Calculated properties

We ran LAK on a neutral Te vacancy defect (next to 3 Ge and 3 Te) in GST124 (space group R$\bar{3}$m) (28-atom simulation cell) and found that its density of states within about 0.4 eV of the Fermi level is 0.448 states/eV per atom.
We ran GGA-PBEsol on neutral interstitial O in Hf$_2$GeSiTe$_2$ (space group P$\bar{4}$m2) (24-atom simulation cell) and found that its density of states within about 0.4 eV of the Fermi level is 0.198 states/eV per atom.
When a molybdenum monoboride(110) slab (space group I4$_1$/amd) (4.4 Å thick layer) is calculated with LDA, the density of states within about 0.4 eV of the Fermi level is 0.521 states/eV per atom.
When Sr substituting for La in LaY$_3$Se$_4$ (space group Pm$\bar{3}$m) (Sr doping level: 12.5%) is calculated with LDA, the density of states within about 0.4 eV of the Fermi level is 0.504 states/eV per atom.
When Mo substituting for W in NbWS$_2$Se$_2$ (space group P3m1) (site fraction 1/4) is calculated with GFN1-xTB (tight binding) (remark: doubtful: it relaxed to a cell whose proportions differ from the given one's by over 8%), the density of states within about 0.4 eV of the Fermi level is 0.534 states/eV per atom.
When BaNbS$_3$ (space group P6$_3$/mmc) is calculated with LDA (remark: doubtful), the density of states within about 0.4 eV of the Fermi level is 0.318 states/eV per atom.
We ran GGA-PBEsol on Ti$_4$C$_3$ (space group R$\bar{3}$m) and found that its density of states within about 0.4 eV of the Fermi level is 0.616 states/eV per atom.
When TaWMoP$_3$ (space group Amm2) is calculated with GGA-PBEsol, the density of states within about 0.4 eV of the Fermi level is 0.403 states/eV per atom.
When a neutral N-on-C antisite defect in HfZrCN (space group R3m) (28-atom simulation cell) is calculated with GGA-PBEsol, the density of states within about 0.4 eV of the Fermi level is 0.238 states/eV per atom.
Experimentally, ScRu (Pm-3m) has a Young's modulus of 155 GPa (B2). We ran r²SCAN on CsCl-type ScRu and found that its density of states within about 0.4 eV of the Fermi level is 0.791 states/eV per atom, its shear modulus (Hill average) is 56.77 GPa, its Young's modulus (Hill average) is 151.4 GPa, its elastic constant C11 is 262.8 GPa, its elastic constant C12 is 95.56 GPa and its elastic constant C44 is 43.61 GPa.
When C substituting for N (next to 3 Nb and 3 Ta) in TaNb2N3 (space group P-6m2) (8.33% C) is calculated with GGA-PBE (remark: doubtful), the density of states within about 0.4 eV of the Fermi level is 0.204 states/eV per atom.
We ran GGA-PBEsol on Hg$_3$Sn (space group C2/m) and found that its density of states within about 0.4 eV of the Fermi level is 0.402 states/eV per atom.
We ran GGA-PBE on a neutral N vacancy defect (next to 3 Ti and 3 Zr) in HfZrTiN$_3$ (space group P3m1) (24-atom simulation cell) and found that its density of states within about 0.4 eV of the Fermi level is 0.394 states/eV per atom.
When F substituting for C in Zr$_3$CN (space group R3c) (site fraction 1/6) is calculated with GGA-PBE, the density of states within about 0.4 eV of the Fermi level is 0.569 states/eV per atom.
When Ta2S5 (space group C2/m) is calculated with PBE+D3(BJ), the density of states within about 0.4 eV of the Fermi level is 0.253 states/eV per atom.
We ran LDA on a PtNiGe$_2$(100) slab (space group Pmn2$_1$) (5.3 Å thick layer) and found that its density of states within about 0.4 eV of the Fermi level is 0.507 states/eV per atom.